- Q³ α-cristobalite SiO2(101) surface (4.9 SiOH nm⁻²), band of the rock of CH3 bonded to Si (mixed with the bend of OH bonded to Si; the highest in wavenumber of 3 such; 4 modes per cell) at the reacting site after the step O-H* + SiMe3(NMe2) → O-SiMe3* + HNMe2, in-plane cell area of 1.6 nm²: PBEsol (remark: not checked against measurements; the product may have lower forms; rough, from few k-points) infrared intensity (per cell, summed over both in-plane directions) 690 km/mol